Calculated properties

Within HSE06 + Boltzmann transport with a constant mean free path, Ga₂Ta₃ in P4/mbm (r2SCAN-relaxed structure) (remark: the same calculation in r2SCAN missed its lab check; so anisotropic that a polycrystal's value can lie far from the mean) is found to have a low-field Hall coefficient R0 for H ∥ a at T = 295 K of 4.93 ×10⁻¹⁰ m³/C, a low-field ordinary Hall coefficient RH at 295 K for B ∥ c of -2.30 ×10⁻¹⁰ m³/C and an orientationally averaged weak-field ordinary Hall coefficient at 295 K of 2.52 ×10⁻¹⁰ m³/C.
RuO4 adsorbed on a full inhibitor layer of butylphosphonic acid (bound by BuPO3H2 → PC4H10O3* + ½ H2; 5.4 per nm²) on bare Cu(111) surface (A = 1.48 nm² per cell) was studied in optB88-vdW//r2SCAN+rVV10 (remark: not checked against measurements; the adsorbed precursor is ionized, so this holds only at about one per cell), where its ΔE_ads for the molecularly adsorbed state (negative = stable) equals -0.55 eV.
Within r2SCAN, Ru diffusing by the vacancy mechanism in AlN₂Ti in I4₁/amd (atomically ordered alloy, impurity substituting for nitrogen and paired with a vacant nitrogen site) is found to have a Bader atomic charge of ruthenium in the transition-state configuration of -2.01 e, a Ru magnetic moment at the saddle point of 0.01 Bohr magnetons, a relaxation volume at the saddle point of 21.8 Å³, a d_min(Ru-N) at the TS of 2.01 Å, a d_min(Ru-Ti) at the TS of 2.16 Å and a d_min(Ru-Al) at the TS of 2.20 Å.
the third transition state in the aqueous cleavage of the Ge-Si bond of Ge(GeH3)2(OH)-SiH3 (a cluster model of SiGe) by OH⁻ (3 further explicit waters, etchant at 1 mol/L, associative path; at this point: H transfer) was studied in ωB97M-V/SMD//B3LYP-D4, where its intrinsic atomic orbital partial charge on the central germanium atom equals 0.90 e and its net atomic charge of the leaving Si from IAO population analysis equals 0.01 e.
C replacing O in amorphous HfO₂ between platinum (111) electrodes (1.2 Å from the terminating plane of the electrode at interface 1, local bonding 2 Hf + 1 Pt, density per area 9.9×10¹³ cm⁻²) was studied in LAK (remark: one site in one model; the defect moves or rebonds away from this site; includes another atom's leaving its site; includes a wider rearrangement of the stack; run without spin; only its sign was checked against measurements), where its ΔΦB,n (> 0 when the effective work function increases) equals 0.05 eV.
gaseous CoCl2Br (name: bromodichlorocobalt) was studied in ωB97M-V//ωB97X-D3(BJ) (remark: not a one-electron transition, so may not be a spectrum's first strong band), where its energy change on structural relaxation of the anion after vertical electron attachment equals -0.36 eV.
Within r2SCAN+rVV10, a gain peak (mostly the Ga-H stretch of GaH bonded to three N) in the infrared difference spectrum (after less before, reacting groups only, field normal to the surface, 20 cm-1 line width) of the step H2(g) → H* + H* (at an adatom and the nearest rest atom (bare Ga and bare Ga)) on clean GaN(0001)-2×2 with Ga adatoms (1.0 nm² cell) (remark: the product may have lower forms) is found to have a harmonic frequency of 1970 cm^-1.
the reaction Si3H8* → SiH3SiH2* + SiH3* on Si-terminated TaSi2(10-12) precovered with 9.2 Cl per nm² (1.53 nm² cell) was studied in RPBE//rev-vdW-DF2 (remark: not checked against measurements; the surface itself rearranges; it may split as it lands; the layer rearranges into a higher form than its reference, and a lower one may exist; may include a further rebuilding of the surface; the layer is metastable), where its ΔrE for separately adsorbed species equals 2.87 eV.
Within HSE06 on r2SCAN+rVV10 geometries, monoclinic P21/c ZrO₂ with 3.12% cation-site Ba doping and 1.56% of O sites vacant for charge compensation (lattice-matched to the polar phase's (001) plane under -1% biaxial strain, own minimum-energy orientation, cation disorder from a single Zr₃₁BaO₆₃ SQS) (remark: not checked against measurements) is found to have a highest occupied level relative to that of the polar Pca2_1 film, aligned at the anions of -0.06 eV and an E_CBM − E_CBM(polar Pca21 film), aligned at the anions of -0.08 eV.
A Ga atom (bonded to 4 O at 1.82 to 1.94 Å) in a-InGaZnO₄ model prepared by cooling at 270 K/ps (undefected host, quenched structure no. 2) was studied in HSE06 on r2SCAN geometries (remark: such values missed their lab check; a learned potential made the glass), where its quadrupole interaction constant C_Q of the ⁷¹Ga nucleus equals 21.4 MHz.
Within PBEsol ΔSCF on r2SCAN+rVV10 geometries, an O atom (in Cl3MoO; bonded to Mo, and to Al of the surface) of reacted MoOCl4 (split into Cl3MoO (on Al and Ni) and Cl (on Al and Ni)) on bare NiAl(110) (coverage 1.08 per nm²) (remark: its lab check passed, but had no case like this; other products may be lower) is found to have an EB(O 1s) (EF = 0, calibrated to one experimental line) of 530.32 eV.
Within PBE0-D3(BJ), the gas-phase reaction Ir(allyl)(cod) → Ir(cod) + allyl (cod: 1,5-cyclooctadiene) (remark: not checked against measurements) is found to have a bond dissociation enthalpy, ΔH_298 of 373.0 kJ mol⁻¹ and an entropy change of the reaction at 298 K and 1 bar of 196 J/(mol K).
Within transition-state theory on r2SCAN+rVV10, one H2O molecule in HfSiO₄ with an amorphous structure (one amorphous cell, at its Hf2Si5O7 ring bottleneck, nearest atom 1.46 Å from the center in the gas-free matrix, minimum penetrant–matrix distance H–O 1.60 Å) (remark: not checked against measurements; a learned potential made the glass; may hold only below about 10^-9 Pa; for the intact gas, which may also react with the glass; a lower path may be missing; uncertain by an order of magnitude or more; a real film may be far more permeable) is found to have a log_10 of the 25 °C dilute-gas permeability through that cell, expressed in mol s⁻¹ m⁻¹ Pa⁻¹ of -28.7.
sphalerite-structure AlN:(Zn,Si) with 4.17 at.% Zn and 4.17 at.% Si relative to all cations (stress-free, Al₄₄Zn₂Si₂N₄₈ SQS supercell, one configuration) was studied in r2SCAN+rVV10, where its average Bader charge per Al atom equals 2.49 e, its average Bader charge per Si atom equals 3.14 e, its average Bader charge per Zn atom equals 1.07 e and its average Bader charge per N atom equals -2.46 e.
Within scalar-relativistic CCSD(T), a single gas-phase pair of neutral Al and Tc atoms (lowest-energy electronic solution found, vs. two non-interacting atoms) (remark: not checked against measurements) is found to have an interatomic potential energy U(r) at r = 0.25 Å of 6294.5 eV, an interatomic potential energy U(r) at r = 0.3 Å of 4109.3 eV, an interatomic potential energy U(r) at r = 0.35 Å of 2839.0 eV, an interatomic potential energy U(r) at r = 0.4 Å of 2045.2 eV, an interatomic potential energy U(r) at r = 0.45 Å of 1484.6 eV and an interatomic potential energy U(r) at r = 0.5 Å of 1079.8 eV.
an adlayer of atomic Al on Al/Sc-terminated Al3Sc(111) (1.16 nm² cell) was studied in optB88-vdW//rev-vdW-DF2 (remark: not checked against measurements; lies above a mixture of thinner and denser layers in rev-vdW-DF2), where its mean energy of formation per adsorbate from Al(s) at 3.4 per nm² equals 0.13 eV, its mean energy of formation per adsorbate from Al(s) at 5.2 per nm² equals -0.01 eV, its mean energy of formation per adsorbate from Al(s) at 6.9 per nm² equals -0.04 eV, its mean energy of formation per adsorbate from Al(s) at 8.6 per nm² equals -0.06 eV, its mean energy of formation per adsorbate from Al(s) at 10.3 per nm² equals -0.05 eV and its mean energy of formation per adsorbate from Al(s) at 12.1 per nm² equals -0.06 eV.